Simulation summary

Compound & Symmetry & Case & Theory & Remark & Result \\
\hline
clean W(110) surface & - & Mo(CO)6 adsorbed on a full inhibitor layer of acetic acid (bound by AcOH → C2H3O2* + ½ H2; 7.4 per nm²), less one molecule per cell,, in-plane cell area 1.48 nm², pressure of the gas 10 Pa & transition-state theory on optB88-vdW//r²SCAN+rVV10 & not checked against measurements; with estimated vibrations & log10 of the equilibrium fractional coverage by the intact molecule, ignoring reactions (250 °C) -8.9 \\
hydroxylated monoclinic HfO$_2$(-111) surface (2.3 terminal OH/nm², 2.3 bridging OH/nm²) & - & surface Hf atom (bonded to 6 O, and to O of the adsorbate; 1.6 Å below the adsorbate-free surface's top heavy atom) beside the adsorbed product of the step O-SiMe2(NMe2)* + H2O → O-SiMe2(OH)* + HNMe2 (earlier: SiMe2(NMe2)2 binds at O-H and loses NMe2 as HNMe2), surface coverage 0.76 nm⁻² & r²SCAN ΔSCF on r²SCAN+rVV10 geometries & its lab check passed, but had no case like this; the product may have lower forms; less sure for a transition metal in a compound & core-level Hf 4f7/2 binding-energy shift (relative to the substrate's own line) 0.25 eV; initial-state part of the Hf 4f7/2 shift (relative to the substrate's own line) 0.11 eV; final-state (screening) part of the Hf 4f7/2 shift (relative to the substrate's own line) 0.14 eV \\
gaseous [InH2Br]2 & - & - & PBE0-D3(BJ) & - & In-H distance (centre to ligand) 1.702 Å; shortest In-Br distance (centre to ligand) 2.698 Å; longest In-Br distance (centre to ligand) 2.701 Å; intrinsic atomic orbital charge on the central In 0.59 e; Bader charge on the central In 1.22 e; distance between the two central atoms 3.806 Å \\
first-order saddle point on the gas-phase protolysis pathway from MoO$_2$Cl$_2$ + H$_2$O$_2$ to MoO$_2$(OOH)Cl + HCl & - & on the singlet surface & ωB97X-D3(BJ) & - & magnitude of the imaginary frequency 702 cm-1; total Hirshfeld charge on the first reactant's atoms -0.07 e \\
reaction NiCp2* → Ni(cyclo[CCHCHCHCH])(Cp)* + H* on Ni(111) & - & - & RPBE//rev-vdW-DF2 & - & activation barrier from the adsorbed reactant 1.05 eV; energy of the transition state relative to the gas-phase reactant 1.10 eV \\
the aqueous equilibrium [TaO(OH)3(H2O)2] + H3P2O7⁻ + H⁺ ⇌ [Ta(H2P2O7)(OH)3(H2O)] + 2 H2O & - & ligand, in any protonation state: pyrophosphate & ωB97M-V/SMD//B3LYP-D4 with 12 explicit outer waters & not checked against measurements, and ωB97M-V/SMD's mean absolute error on binding constants is 1.8 log units; a species often fell apart among outer waters & log10 of the equilibrium constant at 25 °C 6.0; standard Gibbs energy of reaction at 25 °C -34.0 kJ/mol \\
(01-12) GaF$_3$ at the fivefold site & - & reaction Ga(py)* + pyridine(g) → Ga(py)2* (py = pyridine) at a top Ga atom (originally bonded to 5 F), surface area of 2.01 nm² per cell & rev-vdW-DF2//r²SCAN+rVV10 & not checked against measurements; a state may be metastable & reaction energy of the ligand's uptake 0.11 eV \\
aqueous TiF3-NH2 & - & before any attack on the bond shown by the dash & B3LYP-D4/C-PCM & - & Ti-N distance (bond to the leaving group) 1.842 Å \\
gas-phase reaction GeH3(iPr) → GeH4 + propene & - & - & ωB97M-V//PBE0-D3(BJ) & not checked against measurements & reaction enthalpy at 298 K 97.5 kJ/mol; Gibbs energy of reaction at 298 K and 1 bar 55 kJ/mol; Gibbs energy of reaction at 500 K and 1 bar 26 kJ/mol; Gibbs energy of reaction at 700 K and 1 bar -2 kJ/mol \\
N(CH3)2 adsorbed on Si-terminated tetragonal MoSi2(112) precovered with 15.7 Si per nm² & - & 1.65 nm² cell & r²SCAN+rVV10//rev-vdW-DF2 & the same calculation in rev-vdW-DF2 missed its lab check on clean surfaces; the surface itself rearranges; the layer rearranges into a lower form than its reference; the search may have missed a lower arrangement of the layer; the layer is metastable; the clean surface's cell may differ in width & change in adsorption energy from the clean surface (positive if weaker) -0.24 eV \\
unimolecular decomposition of LaI$_3$(g) to LaI$_2$(g) and I(g) & - & - & CCSD(T)//ωB97X-D3(BJ) & not checked against measurements & bond dissociation energy at 0 K 3.85 eV \\
the gas-phase ion-pair formation e⁻ + AlCl2(PH3) → AlCl2⁻ + PH3⁺ + e⁻ & - & - & r²SCAN-D4//ωB97X-D3(BJ) & not checked against measurements & thermochemical threshold energy at 0 K 8.18 eV \\
gas-phase fragmentation of NBr$_2$⁺ to Br⁺ and neutral NBr & - & - & ωB97M-V//ωB97X-D3(BJ) & not checked against measurements & dissociation energy at 0 K 3.60 eV \\
gas-phase dissociation AlH2Ph⁺ → AlHPh + H⁺ & - & - & ωB97M-V//ωB97X-D3(BJ) & not checked against measurements & dissociation energy at 0 K 8.24 eV \\
SiN(CH$_3$)$_2$(a) → N(CH$_3$)$_2$(a) + Si(a) on the Mo(111) facet & - & - & optB88-vdW//rev-vdW-DF2 & the same calculation in rev-vdW-DF2 missed its lab check & activation barrier from the adsorbed reactant 0.35 eV \\
non-crystalline Ga-Zn oxide of metal composition Ga:Zn = 1:2 & - & O atom (neighbours Ga at 1.87 Å (which has 4 O), Zn at 1.93 Å (4 O), Zn at 2.00 Å (5 O), Zn at 2.01 Å (4 O)), defect-free, melt-quenched sample 2 & HSE06 ΔSCF on r²SCAN geometries & not checked against measurements; a learned potential made the glass & core-level O 1s binding-energy shift (relative to its element's mean in the defect-free film) -0.03 eV \\
HF-dosed m-ZrO$_2$(-111), initially clean, at an uptake of 1.5 HF nm⁻² & - & surface area of 1.33 nm² per cell & r²SCAN+rVV10 & - & shift of the vacuum level from the unmodified surface (against the potential deep in the slab) -0.23 eV \\
clean Ge(100)-p(2×2) with buckled dimers & - & reaction HfCl4 → HfCl3* + Cl* (dissociative adsorption), A = 1.28 nm² per surface cell & RPBE//r²SCAN+rVV10 & r2SCAN+rVV10 missed its lab check on barriers & activation barrier (from the adsorbed state) 0.19 eV; transition-state energy (relative to the separated reactants) 0.15 eV; reverse barrier 0.02 eV \\
non-crystalline In-Ga oxide of metal composition In:Ga = 1:2 & - & O atom (bonded to 2 In and 1 Ga at 1.95 to 2.27 Å), defect-free, melt-quenched sample 1 & LAK on r²SCAN geometries & such values missed their lab check; a learned potential made the glass & quadrupole coupling C_Q of ¹⁷O 4.88 MHz \\
clean Ru(0001) surface & - & B atom (in BCl2; bonded to 2 Cl, and to 3 Ru of the surface) of reacted BCl3 (split into BCl2 (on Ru) and Cl (on Ru)), surface coverage 0.99 nm⁻² & r²SCAN on r²SCAN+rVV10 geometries & other products may be lower & Bader charge of B (ground state) 0.90 e; Bader charge of B (with the core hole, counting its charge) -0.13 e; adsorbate's gain of Bader electrons with the core hole (which overstates the charge transfer) 1.29 \\
SiF$_4$ on the chlorinated rutile TiO$_2$(110) surface carrying 2.6 terminal and 2.6 bridging Cl atoms per nm² & - & not dissociated, surface concentration 0.87E14 cm-2 & r²SCAN+rVV10 & at best metastable, as a reacted form is lower in r2SCAN+rVV10 & net Bader charge on the adsorbate -0.02 e; vacuum level shift on adsorption -0.28 eV \\
Hf interstitial near the m-HfO$_2$(001)/a-SiO$_2$ interface & - & 1.1 Å into the amorphous SiO2 from interface 2, bonded to 5 O at charge +4, bonded to 6 O at charge -2, Fermi level at the VBM of monoclinic HfO2, against hcp Hf & DFT (r2SCAN) & one site in one model; includes a wider rearrangement of the stack; the defect moves or rebonds away from this site; not converged with the cell's size; not checked against measurements & formation energy (charge +4) -12.01 eV \\
the gas-phase dissociation TiCpCl2 → TiCpCl + Cl & - & - & CCSD(T)//ωB97X-D3(BJ) & not checked against measurements & bond dissociation energy at 0 K 4.56 eV \\
Pt-Al compound PtAl$_2$ & #225 & interstitial Cl diffusion, highest-lying saddle configuration for diffusion in 3D, chlorine neighboured by 2 Al and 2 Pt, host aluminum dislodged from lattice sites & DFT (r2SCAN) & - & vibrational energy ħω of Cl in the fixed host (lower of two modes across the path) 20 meV; vibrational energy ħω of Cl in the fixed host (higher of two modes across the path) 38 meV \\
an O vacancy near the interface of GeO2 on Ge(001) & - & 4.9 Å into the amorphous GeO2 from interface 2, at a site bonded to 2 Ge & hybrid DFT (HSE06) & one site in one model; one charge is only metastable; this method missed its lab check; includes rebonding & mass-weighted displacement ΔQ between the charge states (0/-2) 14.3 amu^½ Å \\
OH-functionalized amorphous SiO$_2$ at 4.1 OH/nm² & - & etch step (*O)2Si(OH)2 + H2O(g) → (*O)Si(OH)3 + *OH (H2O breaking the Si-O back bond; once the site has reacted with 1 H2O), Si center with Si-O distances of 1.61, 1.63, 1.63 and 1.63 Å before reaction, 1.63 Å bond cleaved, 1.45 nm² simulation cell & HSE06-D3(BJ)//r²SCAN+rVV10 & r2SCAN+rVV10 missed its lab check on barriers; one patch of a glass that a learned potential made; one site of one small amorphous model; the surface is metastable, as it has a lower form & activation barrier (from the adsorbed state) 1.71 eV; transition-state energy (relative to the separated reactants) 0.99 eV; reverse barrier 1.16 eV \\
monolayer of MoSe2 & - & recoil ejection of Se from the surface, kick along the outward normal to the Se atom, which has 3 Se-Mo bonds to the surface and is outermost, 1.51 nm² cell at 0 K & r²SCAN molecular dynamics & not checked against measurements & threshold recoil energy 6.06 eV; ratio of the threshold recoil energy to the frozen-atom removal energy 1.07 \\
ZnEt2 adsorbed on β-Si3N4(0001) with 6.0 NH2 and 6.0 NH per nm² & - & not dissociated, surface concentration 0.67E14 cm-2 & ωB97M-V//r²SCAN+rVV10 & not checked against measurements & adsorption energy (negative if bound) -0.76 eV \\
amorphous InGaZnO$_4$ (a-InGaZnO$_4$) & - & O atom (bonded to 3 In and 1 Ga at 1.90 to 2.56 Å), defect-free, melt-quenched sample 5 & r²SCAN with semicore states & such values missed their lab check; a learned potential made the glass & quadrupole coupling C_Q of ¹⁷O -2.16 MHz \\
amorphous In-Ga oxide (In:Ga = 3:1) & - & O atom (bonded to 1 In and 2 Ga; 3.39 Å from the defect) at an O vacancy (charge +2; the missing O was bonded to 1 In and 2 Ga; nearest metals Ga at 2.0 Å, Ga at 2.1 Å, In at 2.2 Å, Ga at 3.2 Å and In at 3.2 Å) & DFT (r2SCAN) & not checked against measurements; a learned potential made the glass; without the cell's charged background, about 0.2 eV higher per unit of positive charge; with the core hole its sign may differ & initial-state O 1s binding-energy shift (relative to its element's mean in the defect-free film) -0.09 eV; initial-state O 1s binding-energy shift (relative to the same atom without the defect) 0.20 eV \\
zinc telluride (ZnTe) & #216 & substitutional Fe on the Zn site at the (111) intrinsic stacking fault, q = +1 & PBEsol on r²SCAN geometries & not checked against measurements & segregation energy (on the site nearest the fault plane, negative if bound, from the side of the polar fault on which the guest's energy is lower) 0.000 eV; segregation energy (on the lowest site near the fault, negative if bound, from the side of the polar fault on which the guest's energy is lower) -0.010 eV \\
cubic Laves phase LaAl$_2$ & - & J ⟂ [110] within the (001) surface plane, single crystal, Fuchs-Sondheimer-type diffuse surfaces with p = 0 & r²SCAN + a Boltzmann size-effect model & not checked against measurements; its bulk resistivity comes from a calculation that missed its lab check & thin-film resistivity at 295 K (5 nm thick) 70.5 μΩ cm; thin-film resistivity at 295 K (10 nm thick) 60.8 μΩ cm; thin-film resistivity at 295 K (20 nm thick) 55.9 μΩ cm \\